Relaxed structures from a DFT study of the reaction MoCp(CO)2(NO)* → Mo(CO)2(NO)* + (Cp)* on Mo(321) precovered with 6.6 CO per nm²

They can include metastable forms and reference structures, such as a clean host or a free molecule. Learned potentials proposed many of the starting structures, and made any amorphous part.

A slab (C11Mo99O11), relaxed in rev-vdW-DF2 with the first 45 atoms held:
121
Lattice="13.6343 0 0 -5.9991 12.2436 0 0 0 27.5" pbc="T T F"
Mo 0 0 6
Mo 2.363 1.36 6
Mo 4.727 2.721 6
Mo 7.09 4.081 6
Mo 9.453 5.442 6
Mo -1.818 6.802 6
Mo 0.545 8.162 6
Mo 2.909 9.523 6
Mo 5.272 10.883 6
Mo 9.271 0.291 6.841
Mo 11.635 1.652 6.841
Mo 0.364 3.012 6.841
Mo 2.727 4.373 6.841
Mo 5.09 5.733 6.841
Mo 7.453 7.093 6.841
Mo -3.818 8.454 6.841
Mo -1.454 9.814 6.841
Mo 0.909 11.175 6.841
Mo 4.908 0.583 7.683
Mo 7.272 1.943 7.683
Mo 9.635 3.304 7.683
Mo -1.636 4.664 7.683
Mo 0.727 6.025 7.683
Mo 3.09 7.385 7.683
Mo 5.454 8.745 7.683
Mo 7.817 10.106 7.683
Mo -3.454 11.466 7.683
Mo 0.545 0.875 8.525
Mo 2.909 2.235 8.525
Mo 5.272 3.595 8.525
Mo 7.635 4.956 8.525
Mo 9.998 6.316 8.525
Mo -1.272 7.677 8.525
Mo 1.091 9.037 8.525
Mo 3.454 10.397 8.525
Mo 5.817 11.758 8.525
Mo 9.817 1.166 9.366
Mo 12.18 2.526 9.366
Mo 0.909 3.887 9.366
Mo 3.272 5.247 9.366
Mo 5.636 6.608 9.366
Mo 7.999 7.968 9.366
Mo -3.272 9.328 9.366
Mo -0.909 10.689 9.366
Mo 1.454 12.049 9.366
Mo 3.095 0.107 10.198
Mo 5.455 1.466 10.186
Mo 7.811 2.82 10.227
Mo 10.195 4.181 10.19
Mo -1.062 5.554 10.194
Mo 1.292 6.907 10.209
Mo 3.652 8.255 10.185
Mo 6.015 9.615 10.204
Mo -5.269 10.971 10.208
Mo 1.095 1.738 11.006
Mo 5.831 4.489 11.037
Mo 8.179 5.844 11.029
Mo -3.079 7.219 11.042
Mo 1.658 9.967 11.04
Mo 4.003 11.292 11.023
Mo 12.381 0.394 11.068
Mo 3.463 3.141 11.091
Mo -0.719 8.614 11.082
Mo 8.031 0.744 11.909
Mo 10.383 2.061 11.905
Mo -0.883 3.374 11.909
Mo 1.467 4.774 11.927
Mo 6.227 7.489 11.932
Mo 8.596 8.858 11.918
Mo -2.698 10.254 11.888
Mo -0.322 11.656 11.899
Mo 3.847 6.13 11.956
Mo 10.832 5.088 12.648
Mo 3.66 0.976 12.722
Mo 8.452 3.742 12.748
Mo -0.472 6.393 12.713
Mo 1.875 7.851 12.68
Mo 4.269 9.156 12.708
Mo 5.97 2.384 12.782
Mo 6.617 10.502 12.77
Mo -4.714 11.827 12.756
Mo 1.566 2.401 13.447
Mo 12.935 1.237 13.493
Mo 3.802 4.038 13.542
Mo -0.189 9.448 13.528
Mo 4.592 12.218 13.547
Mo 8.76 6.639 13.636
Mo 2.23 10.847 13.643
Mo 6.26 5.23 13.703
Mo -2.468 8.011 13.699
Mo 6.091 0.214 14.248
Mo -2.22 11.077 14.229
Mo 6.787 8.295 14.299
Mo -4.607 9.625 14.266
Mo 10.85 2.921 14.406
Mo -0.388 4.323 14.392
Mo 8.351 1.651 14.451
C 6.902 3.374 14.481
C 9.521 4.879 14.461
Mo 4.192 7.171 14.549
Mo 2.028 6.112 14.567
C -1.647 6.312 14.625
C 0.804 8.041 14.643
C 3.429 9.401 14.637
C 1.886 4.003 14.709
C 10.408 0.82 15.285
C 6.092 6.269 15.323
C -2.123 9.094 15.387
C 8.918 7.447 15.508
C 1.47 10.931 15.508
O 7.278 2.917 15.646
O 9.853 4.356 15.57
O -1.444 5.699 15.693
O 3.531 8.816 15.738
O 1.256 4.481 15.799
O 0.979 7.498 15.757
O 10.004 1.655 16.141
O 5.816 7.215 16.124
O -1.927 9.531 16.485
O 1.152 10.923 16.637
O 9.03 7.645 16.666
